Computed values

Calculations on orthorhombic-I HfO₂ with r2SCAN meta-GGA yield a Hf RMS displacement per axis at 0 K of 0.026 Å and an O RMS displacement per axis at 0 K of 0.051 Å. With r2SCAN+rVV10, we obtain for InGa3As4 (P-43m) an In RMS displacement per axis at 0 K of 0.040 Å, a Ga RMS displacement per axis at 0 K of 0.044 Å and an As RMS displacement per axis at 0 K of 0.041 Å. With r2SCAN meta-GGA, we obtain for RbS₂Sc (R-3m) a Rb RMS displacement per axis at 0 K of 0.050 Å, a Sc RMS displacement per axis at 0 K of 0.047 Å and a S RMS displacement per axis at 0 K of 0.051 Å. Calculations on LaO₆SbSn (P312) with r2SCAN meta-GGA yield a La RMS displacement per axis at 0 K of 0.035 Å, a Sn RMS displacement per axis at 0 K of 0.031 Å, a Sb RMS displacement per axis at 0 K of 0.030 Å and an O RMS displacement per axis at 0 K of 0.056 Å. Calculations on FGeO₄P (Pnma) with r2SCAN meta-GGA yield a Ge RMS displacement per axis at 0 K of 0.034 Å, a P RMS displacement per axis at 0 K of 0.037 Å, an O RMS displacement per axis at 0 K of 0.056 Å and a F RMS displacement per axis at 0 K of 0.057 Å. With r2SCAN+rVV10, we obtain for CsEr2Ag3Te5 (Cmcm) a Cs RMS displacement per axis at 0 K of 0.048 Å, an Ag RMS displacement per axis at 0 K of 0.051 Å, an Er RMS displacement per axis at 0 K of 0.039 Å and a Te RMS displacement per axis at 0 K of 0.040 Å. Calculations on Be₃Ta (R-3m) with r2SCAN meta-GGA yield a Ta RMS displacement per axis at 0 K of 0.026 Å and a Be RMS displacement per axis at 0 K of 0.062 Å. With r2SCAN+rVV10, we obtain for In₂Se₄Yb (Cccm) an Yb RMS displacement per axis at 0 K of 0.042 Å, an In RMS displacement per axis at 0 K of 0.043 Å and a Se RMS displacement per axis at 0 K of 0.046 Å. With r2SCAN+U, we obtain for MnB4O7 (Cmcm) a Mn RMS displacement per axis at 0 K of 0.041 Å, a B RMS displacement per axis at 0 K of 0.049 Å and an O RMS displacement per axis at 0 K of 0.048 Å. With r2SCAN meta-GGA, we obtain for Ca₂O₁₆Ti₇ (R-3) a Ca RMS displacement per axis at 0 K of 0.046 Å, a Ti RMS displacement per axis at 0 K of 0.040 Å and an O RMS displacement per axis at 0 K of 0.054 Å. Calculations on GaLi₂Mo₄O₁₆Rb₃ (I-42d) with r2SCAN meta-GGA yield a Rb RMS displacement per axis at 0 K of 0.058 Å, a Li RMS displacement per axis at 0 K of 0.084 Å, a Ga RMS displacement per axis at 0 K of 0.045 Å, a Mo RMS displacement per axis at 0 K of 0.043 Å and an O RMS displacement per axis at 0 K of 0.072 Å. Calculations on AgSSeY (Cmm2) with r2SCAN meta-GGA yield an Ag RMS displacement per axis at 0 K of 0.052 Å, an Y RMS displacement per axis at 0 K of 0.042 Å, a Se RMS displacement per axis at 0 K of 0.043 Å and a S RMS displacement per axis at 0 K of 0.053 Å.